DFT results

formula & space group & system & theory & remark & result \\
\hline
bare a-InGaZnO₄ surface & - & O atom (bonded to H and O; donating an H bond to O) of intact adsorbed H2O2, adsorption density 0.86 nm⁻² & r2SCAN on r2SCAN+rVV10 geometries & one small patch, and a learned potential made the glass; at best metastable, as a reacted form is lower & Bader effective charge of oxygen in the ground state -0.67 e \\
clean tungsten (110) surface & - & methoxo(methyl)bis(methylcyclopentadienyl)hafnium adsorbed on a full inhibitor layer of aniline (bound by aniline → C6H6N* + ½ H2; 2.0 per nm²), surface cell area 1.48 nm² & transition-state theory on optB88-vdW//r2SCAN+rVV10 & not checked against measurements; with estimated vibrations & Arrhenius parameter E_a of molecular desorption at 250 °C 1.08 eV; log10 of the rate constant for non-dissociative desorption in s⁻¹ at 150 °C 5.9; log10 of the rate constant for non-dissociative desorption in s⁻¹ at 250 °C 8.4; log10 of the rate constant for non-dissociative desorption in s⁻¹ at 350 °C 10.0 \\
gaseous N2H4 & - & p = 10 Pa, p(N₂) = 100 Pa & unimolecular rate theory on r2SCAN-D4//PBE0-D3(BJ) & the same calculation in ωB97M-V missed its lab check on main-group rates; faster routes may be missing & log10 of the upper limit to the total single-step unimolecular decomposition rate in s⁻¹ at 100 °C -20.5; log10 of the upper limit to the total single-step unimolecular decomposition rate in s⁻¹ at 200 °C -13.5; log10 of the upper limit to the total single-step unimolecular decomposition rate in s⁻¹ at 300 °C -9.0; log10 of the upper limit to the total single-step unimolecular decomposition rate in s⁻¹ at 400 °C -5.9; temperature at which the maximum estimate of the total one-step unimolecular dissociation rate reaches 0.01 s⁻¹ 595 °C \\
isolated Sn⁰–Cs⁰ atom pair & - & lowest-energy spin-unrestricted solution found & scalar-relativistic r2SCAN & - & ⟨S²⟩ value at R = 0.8 Å 3.76; ⟨S²⟩ value at R = 0.9 Å 3.76; ⟨S²⟩ value at R = 1 Å 0.76; ⟨S²⟩ value at R = 1.1 Å 0.76; ⟨S²⟩ value at R = 1.2 Å 0.76; ⟨S²⟩ value at R = 1.3 Å 0.76 \\
polar Pca2₁ ZrO₂ with cation-site fractions of 6.25% Ca and 6.25% W & - & 0 GPa, Zr₂₈Ca₂W₂O₆₄ quasirandom supercell, single configuration & HSE06 hybrid DFT & - & ⟨ε^S⟩, static relative permittivity 27.1; ε_a at fixed strain (static, long axis) 21.8; κ along b (static, fixed strain) 29.4; clamped static relative permittivity along the polar axis c 30.2 \\
cubic diamond (C) & - & gallium hopping between interstitial positions, path: the lowest for long-range travel along one line, charge +1 & r2SCAN meta-GGA & - & activation energy for migration 3.56 eV \\
clean ruthenium (0001) surface & - & reaction [C2H5O]* + Ru(PhEt)(Et-chd) → [C2H5O]Ru(PhEt)* + Et-chd (Ru(PhEt)(Et-chd) = (1-ethyl-1,4-cyclohexadiene)(ethylbenzene)ruthenium) at a full inhibitor layer of ethanol (bound by EtOH → C2H5O* + ½ H2; 5.7 per nm²), less one molecule per cell,, surface cell area 1.57 nm² & rev-vdW-DF2//r2SCAN+rVV10 & not checked against measurements; from a constrained structure, not a true saddle; the true top may be higher & apparent activation energy relative to the separated reactants 2.66 eV; E_TS − E_IS, with the adsorbed state as initial state (IS) 3.22 eV \\
electron-impact dissociative attachment of GeH(GeH₃) gas forming Ge(GeH₃) and H⁻ & - & - & ωB97M-V//ωB97X-D3(BJ) & not checked against measurements & thermochemical threshold at 0 K 2.11 eV \\
AlN & - & oxygen–vacancy complex (O_N–V_Al), charge +1, spin 3/2, about Cs symmetry, nucleus: Al with 4 N at 1.87 to 1.88 Å, 1.88 Å from the atom with the most spin, mean of 2 alike, the higher in isotropic coupling's size of 2 such & DD-PBE0 on HSE06 geometries & a state with opposed spins is lower; the ground state is unsure & local spin population from Voronoi analysis 0.002 electrons \\
IrIn3 & P42/mnm & r2SCAN structure & r2SCAN + Boltzmann transport with a constant mean free path & not checked against measurements & three-axis average of the transverse orbital MR at a field-mean free path product of 100 T nm 3.1 %; three-axis average of the transverse orbital MR at a field-mean free path product of 1000 T nm 100 %; relative resistivity change from orbital motion in a longitudinal magnetic field, averaged over three axes at Bℓ = 100 T nm 2.1 %; relative resistivity change from orbital motion in a longitudinal magnetic field, averaged over three axes at Bℓ = 1000 T nm 43 % \\
decomposition of surface-bound CHCCC to surface-bound CHC and C2 on aluminum-terminated Al₃Ta(110) & - & - & rev-vdW-DF2 & - & C–C distance at the transition state (breaking bond) 2.22 Å; abs(ν_imag) at the TS, rigid slab 257 cm^-1; ZPE correction to E_a,fwd -0.08 eV \\
binding of C₃H₂O₄²⁻ to [Zn(C₃H₂O₄)(H₂O)₄] in water to give [Zn(C₃H₂O₄)₂(H₂O)]²⁻ and 3 H₂O & - & ligand, in any protonation state: malonate & ωB97M-V/SMD//B3LYP-D4 with 12 explicit outer waters & this method missed its lab check; the method's mean absolute error on like measurements is 1.8 log units & log₁₀ K_bind (25 °C) 1.6; Δ_rG° at 25 °C -8.9 kJ mol⁻¹ \\
amorphous HfO2 with 6.7 OH per nm² & - & reaction O-H* + HfI4 → O-HfI3* + HI at a full inhibitor layer of ethanol (bound by EtOH + OH* → C2H5O* + H2O; 5.9 per nm²), less one molecule per cell,, 1.19 nm² cell & r2SCAN+rVV10 & not checked against measurements; one patch of a glass that a learned potential made & overall reaction energy, separated reactants to separated products 0.66 eV \\
AlSb & - & substitutional boron on the aluminum site, charge q = 0, n_def = 1×10²⁰ cm⁻³ & HSE06 (partly with r2SCAN force constants) + T-matrix and Boltzmann transport & the same calculation in r2SCAN missed its lab check & lattice thermal conductivity (LTC) at T = 200 K 52.4 W/(m·K); lattice thermal conductivity (LTC) at T = 400 K 28.6 W/(m·K); lattice thermal conductivity (LTC) at T = 600 K 19.6 W/(m·K) \\
α-cristobalite SiO2(101) with 4.9 single silanols per nm² & - & band of the antisymmetric N-C stretch of CH3 bonded to N (mixed with the rock of CH3 bonded to N; skeletal bend at Si bonded to C, two N and O; the lower in wavenumber of 2 such; one mode per cell) at the reacting site after the step O-H* + SiMe2(NMe2)2 → O-SiMe(NMe2)2* + CH4, 1.6 nm² cell & rev-vdW-DF2 & the product may have lower forms & mean bond length ⟨r⟩ of the stretching bonds 1.472 Å \\
GeAsSe & Pnna, No. 52 & nitrogen at an interstitial site & r2SCAN+rVV10 & the spin is unsure; a lower state may be missing & no. of unpaired e⁻ (charge +1) 0.0; no. of unpaired e⁻ (charge 0) 1; no. of unpaired e⁻ (charge -1) 0.0; m_loc(N), q = 0, PAW-sphere projection 0.01 μB \\
Al3Ir & P63/mmc & (10-10) top surface, current along [-12-10], single crystal with fully diffuse surfaces & r2SCAN + a Boltzmann size-effect model & not checked against measurements; its bulk resistivity comes from a calculation that missed its lab check; the lattice has imaginary phonons at 295 K in one or more functionals & electrical resistivity at T = 295 K for a square cross-section interconnect line with 5 nm width 113 μΩ·cm; electrical resistivity at T = 295 K for a square cross-section interconnect line with 10 nm width 70.5 μΩ·cm; electrical resistivity at T = 295 K for a square cross-section interconnect line with 20 nm width 47.3 μΩ·cm \\
amorphous In-Ga-Zn-O (In:Ga:Zn = 4:1:1) & - & Ga atom (bonded to 5 O; 3.95 Å from the defect) at an O vacancy holding one H (charge +1; as H on metal; the missing O was bonded to 3 In and 1 Ga; nearest metals In at 2.1 Å, Ga at 2.2 Å, In at 2.3 Å, In at 2.7 Å and Zn at 3.0 Å) & HSE06 on r2SCAN geometries & such values missed their lab check; a learned potential made the glass & gallium-71 quadrupolar coupling C_Q 10.4 MHz \\
surface reaction CNH(ads) → NH(ads) + C(ads) on Ru/Si-terminated, CsCl-structured RuSi(110) & - & - & rev-vdW-DF2 & this method missed its lab check & E_a from the adsorbed reactant 1.90 eV \\
bare Co(0001) substrate & - & ordered monolayer of the phosphonic acid C4H11O3P (R-PO(OH)2 → RPO3H* + ½ H2, R = butyl), 3.81 molecules per square nanometre, with 1 in the computational cell & rev-vdW-DF2 & - & count of tail torsion angles in the gauche state 0 per cell; number of adsorbate–surface bonds averaged over the molecules 3 per molecule; average length of the bonds between the molecule's oxygen and surface cobalt 2.13 Å \\
SiF₄* → SiF₃* + F* on the Si-terminated CoSi₂(111) surface & - & - & r2SCAN+rVV10//rev-vdW-DF2 & the same calculation in rev-vdW-DF2 missed its lab check & E_a from the adsorbed reactant 1.09 eV; E_TS relative to the gas-phase reactant 0.85 eV \\
beta-Ga₂O₃ & - & oxygen divacancy (V_O–V_O), charge-state-specific ground-state geometry & DD-r2SCAN & its two charges lie on unlike sites or axes; not checked against measurements & E(2+/0) - E_VBM 3.67 eV; linear pressure coefficient of ε(+2/0) − E_VBM -16 meV/GPa; pressure coefficient of the (+2/0) transition level relative to the conduction band, as depth below the CBM 61 meV/GPa \\
bare Mo(110) & - & reaction [C6H5N]H* + Hf(NMe2)4 → [C6H5N]Hf(NMe2)3* + HNMe2 (Hf(NMe2)4 = tetrakis(dimethylamido)hafnium) at a full inhibitor layer of aniline (bound by aniline → C6H6N* + ½ H2; 2.6 per nm²), 1.54 nm² cell, gas at 10 Pa & transition-state theory on r2SCAN+rVV10 & not checked against measurements; with estimated vibrations & Arrhenius activation energy at 250 °C, relative to the adsorbed state 1.21 eV; log10 of the prefactor of the reaction from the adsorbed state in s⁻¹ at 250 °C 9.1; log10 of the first-order rate constant for reaction of the adsorbed species, in s⁻¹, at 250 °C -2.5; log10(k_rev/s⁻¹) at 250 °C 1.4; log10 of the reactive sticking coefficient at 250 °C -14.1 \\
an isolated pair of neutral Ta and Au atoms & - & lowest electronic state found, relative to the separate atoms & scalar-relativistic r2SCAN & not checked against measurements & interaction energy ΔE_int at 1 Å 304.0 eV \\
Tb-doped monoclinic ZrO₂ (P21/c) with Tb on 6.25% of cation sites and charge-compensating vacancies on 1.56% of O sites & - & 0 GPa, Zr₃₀Tb₂O₆₃ quasirandom supercell, single configuration & r2SCAN+rVV10 & - & mass density 5.924 g/cm³; effective polar vibrational mode frequency 344 cm^-1 \\
single-layer GeSe with the SnS-type structure & - & under +2% uniaxial strain along the zigzag direction, armchair lattice constant fixed, relaxed from a polar initial structure & r2SCAN+rVV10 & not checked against measurements & min. Ge-Se bond length (Ge CN 5) 2.52 Å; largest Ge–Se interatomic distance for Ge with 5 neighbours 3.48 Å \\
gaseous Bi(NH2)2⁺ & - & cation of: diamidobismuth & ωB97M-V//ωB97X-D3(BJ) & - & ground-state spin multiplicity (2S + 1) 1 \\
amorphous In-Ga-Zn-O (In:Ga:Zn = 2:1:2) & - & O atom (bonded to 2 In and 2 Zn at 1.99 to 2.18 Å), quenched sample no. 1, free of defects & LAK on r2SCAN geometries & such values missed their lab check; a learned potential made the glass & electric quadrupole coupling constant C_Q of the O-17 nucleus -1.99 MHz \\
gaseous RuOF2 & - & name: difluorooxoruthenium & CCSD(T)//ωB97X-D3(BJ) & not checked against measurements & vertical ionization energy 10.75 eV; E(neutral) − E(anion) with both at the neutral equilibrium geometry 2.02 eV; AEA 2.52 eV; anion VDE 2.85 eV \\
initially bare Al(100), after adsorbing 0.8 H per nm² & - & reaction H(g) → H(surface), 1.27 nm² cell & RPBE//r2SCAN+rVV10 & r2SCAN+rVV10 missed its lab check & cumulative average reaction energy up to this coverage, starting from zero -2.08 eV \\
a free-standing (100) film of 6 cation layers cut from tetragonal (P42/nmc) ZrO2 & - & indexed on a 3.6 × 3.6 × 5.2 Å cell, bare & one-shot HSE06 on r2SCAN+rVV10 orbitals and geometries & not checked against measurements & parent bulk phase energy with the monoclinic (P21/c) bulk set to zero 96.6 meV per cation \\
2H-MoS₂ & P6₃/mmc, No. 194 & substitutional boron on the molybdenum site & r2SCAN+rVV10 with HSE06 band edges & this method missed its lab check & E(0/-) - E_VBM 0.43 eV; E_CBM - E(0/-) 1.04 eV; E(-/2-) - E_VBM 1.09 eV; E_CBM - E(-/2-) 0.39 eV \\